crystal, system, functional, remark, result
rearranged form of bare β-Si3N4(0001), "one impact of a neutral 5 eV O atom, incident along the normal, on a line that passes 1.78 Å from N 0.8 Å below the top and 0.46 Å from Si 1.9 Å below the top, slab at 0 K, at the moment of the greatest force on the projectile", DFT-r2SCAN, "not checked against measurements; one trajectory, not a mean", potential energy V (zero for the slab at rest with the projectile far away) 3.49 eV
reaction AlH(Me-amd)* → Al(Me-amd)* + H* on Al-terminated Ni2Al3(10-11), "Me-amd: N,N'-dimethylacetamidinate", rev-vdW-DF2, -, "Al–H distance in the transition state, breaking bond 2.72 Å; imaginary frequency of the transition state (magnitude, rigid slab) 473 cm-1; net charge on the adsorbate at the saddle point (Bader partitioning) -2.56 e; zero-point energy contribution to the forward activation barrier -0.06 eV"